[r2SCAN meta-GGA] TaSi2 (P6222), dissolved Sn, rich limits set by the pure elements or spontaneous vacancies, ignoring other compounds (remark: this method missed its lab check): equilibrium activation energy of diffusion by Si vacancies, from its most stable site (Ta-rich) = 1.92 eV, equilibrium activation energy of diffusion by Si vacancies, from its most stable site (Si-rich) = 2.61 eV